Simulation summary

| Crystal | Space group | Case | Theory | Remark | Result |
|---|---|---|---|---|---|
| MgZn5Se6 | P-62m | - | r2SCAN | - | density 4.936 g/cm³; mean distance to the nearest neighbour 2.422 Å; lattice constant a 7.303 Å; lattice constant c 6.010 Å; mean distance from Zn to its 5 nearest neighbours 2.653 Å |
| AlCo$_2$U$_2$ (100) | #127 | thickness t = 7.0 Å | GAM | doubtful | density of states within about 0.2 eV of the Fermi level 1.930 states/eV per atom; spin polarisation near the Fermi level 64.66 %; largest spin moment on one atom 2.814 μB |
| Sn$_2$Pd$_2$Ba (100) | #129 | thickness t = 7.1 Å | r²SCAN+D3(BJ)-ATM | - | work function 3.49 eV |
| La3PtTe2 | - | (100) film, about 9 Å thick (on the ordered crystal's own axes), with Se for the outermost Te | MS1 | - | work function 2.69 eV |
| cubic BaFeO3 | Pm-3m | - | optB88-vdW | - | density of states within about 0.4 eV of the Fermi level 0.286 states/eV per atom; spin polarisation near the Fermi level -31.48 %; largest spin moment on one atom 2.807 μB |
| Mo$_5$Ta$_2$ (101) | #139 | thickness t = 9.4 Å | PET-MAD-S 1.6 (machine-learned potential) | - | surface energy 3.35 J/m² |
| UOs3B2 | P6/mmm | Ir substituting for Os, 16.7% Ir | HSE06 | - | density of states within about 0.4 eV of the Fermi level 0.324 states/eV per atom; spin polarisation near the Fermi level 30.04 %; net spin moment of the cell 2.863 μB; largest spin moment on one atom 1.747 μB |
| Co$_4$TaTi$_5$ (110) | #123 | thickness t = 8.3 Å | PBEsol | - | surface energy 2.11 J/m² |
| V$_2$Cl$_3$Br$_3$ | #189 | - | r²SCAN+D3(BJ) | - | density of states within about 0.4 eV of the Fermi level 0.502 states/eV per atom; spin polarisation near the Fermi level 99.98 %; largest spin moment on one atom 1.940 μB |
| Ga$_2$InAl$_5$Te$_4$Se$_4$ | #6 | - | PET-MAD-S 1.6+D3(BJ) (machine-learned potential) | - | bulk modulus 27 GPa |
| GaAl3InBP6 | Cm | - | r2SCAN | - | hole mass (harmonic mean over directions) 0.412 m_e |
| A15 PtNb$_3$ | - | Li replacing Nb, 1 of 24 replaced | PBEsol+DMFT | - | largest lasting moment of a d shell in the paramagnet 0.159 μB; largest instantaneous moment of a d shell 1.760 μB |
| CdBr$_2$ | #186 | 2D form, 1-layer | r²SCAN+D3(BJ) | - | cleavage energy 0.20 J/m² |
| delafossite ScCuO2 | R-3m | Rh substituting for Cu, 1 in 13 | r2SCAN | - | lattice constant a 3.207 Å; lattice constant c 17.12 Å; mean distance from the doped site to its 2 nearest neighbours 2.019 Å; change in volume per atom 0.017 % |
| Mo$_2$V$_5$ (100) | #12 | thickness t = 9.0 Å | r²SCAN+SOC | - | work function 3.84 eV |
| Al$_6$Au$_2$Pd (001) | #71 | thickness t = 19.0 Å | PBEsol | - | surface energy 1.33 J/m² |